Simulation summary

compound	symmetry	functional	surface energy γ [J/m²]
tetragonal AuCdCuSiSe4(110) slab	I-4	r²SCAN	0.38